Computed values

Mg2CdHg5S8 (space group I-42m) | DFT-PBEsol | electron effective mass m*: 0.07 m_0
Cd2Zn4S3Se3 (space group Cm) | DFT-r2SCAN | electron effective mass m*: 0.14 m_0